Computed values

r2SCAN predicts that LaZn2 (Imma) ((001) biaxial strain, ε = +0.8%) has an electronic DOS in a window of about ±0.2 eV centered on the Fermi energy of 0.792 states/eV per atom, a strain energy of 0.612 meV/atom and an average in-plane stress (σ_xx + σ_yy)/2 (tensile > 0) of 0.684 GPa.